{"compound": "tetragonal TiAgLaO4(100) slab", "space_group": "P4/nmm", "system": "outermost layer TiAgLaO4, subsurface TiAgLaO4, from the bulk band edges", "method": "r²SCAN", "ionisation energy [eV]": 5.4}
{"compound": "orthorhombic ZnGeN2", "space_group": "Pna21", "system": "Li on Zn's site", "method": "DD-RSH-CAM", "remark": "further charges may be stable", "transition level ε(0/-1) measured from the VBM [eV]": 0.88, "transition level ε(0/-1) measured down from the CBM [eV]": 2.88}
{"compound": "Ca8AsP3I4", "space_group": "R-3m", "system": "Li on Ca's site, site 18h at 0.16 0.84 0.6", "method": "HSE", "remark": "further charges may be stable", "transition level ε(0/-1) measured from the VBM [eV]": 0.36, "transition level ε(0/-1) measured down from the CBM [eV]": 1.91}
{"compound": "CuPt-ordered Ga2AsP", "space_group": "R3m", "system": "As vacancy, in the growth that favours it most", "method": "r²SCAN with HSE06 band edges", "remark": "further charges may be stable", "energy of formation for net charge +3 with the electron chemical potential at the VBM [eV]": 2.26, "energy of formation for net charge +2 with the electron chemical potential at the VBM [eV]": 2.31, "energy of formation for net charge +1 with the electron chemical potential at the VBM [eV]": 2.00, "energy of formation for net charge 0 with the electron chemical potential at the VBM [eV]": 2.65, "energy of formation for net charge -1 with the electron chemical potential at the VBM [eV]": 3.43, "energy of formation for net charge -2 with the electron chemical potential at the VBM [eV]": 4.76}
{"compound": "tetragonal ZrP2S6(101) slab", "space_group": "P4_2/m", "system": "outermost layer 2 S, subsurface S", "method": "r²SCAN", "E_surf [J m-2]": 0.2}
{"compound": "pirquitasite (silver zinc tin sulfide)", "space_group": "I-4", "system": "point defect Sb_Sn, in the growth that favours it most", "method": "r²SCAN with HSE06 band edges", "ΔH_f (E_F = E_VBM + E_g/2) [eV]": 0.62}
{"compound": "orthorhombic InSmBa2Se5(010) slab", "space_group": "Cmc2_1", "system": "outermost layer Se, subsurface InSe", "method": "r²SCAN+rVV10", "E_surf [J m-2]": 0.5}
{"compound": "orthorhombic CdN4H12B6O10(100) slab", "space_group": "Fdd2", "system": "outermost layer O (out of CdN2O2), subsurface B (out of NH3BO), O, B, a half-occupied layer of H, a half-occupied layer of O, a half-occupied layer of H, NH3O (out of NH3BO), HB, CdN2O (out of CdN2O2) and HB, from the bulk band edges", "method": "HSE", "E_vac − E_CBM [eV]": 2.1}